hexagonal AlAg [#187], superlattice period 1 + 1 | LDA | density of states within about 0.4 eV of the Fermi level: 0.249 states/eV per atom | shear modulus (Hill average): 37.75 GPa | Young's modulus (Hill average): 102.1 GPa | Poisson's ratio (Hill average): 0.353 | longitudinal speed of sound in a polycrystal: 4.833 km/s | transverse speed of sound in a polycrystal: 2.306 km/s
rhombohedral indium(I) selenide [#166] | HSE06 | density of states within about 0.4 eV of the Fermi level: 0.284 states/eV per atom
rhombohedral BaCa<sub>2</sub>Zn<sub>2</sub>CdIn [#166], superlattice period 2 + 2 | HSEsol | density of states within about 0.4 eV of the Fermi level: 0.519 states/eV per atom
monoclinic AgAuAl<sub>2</sub> [#6], superlattice period 1 + 1 | LDA | density of states within about 0.4 eV of the Fermi level: 0.232 states/eV per atom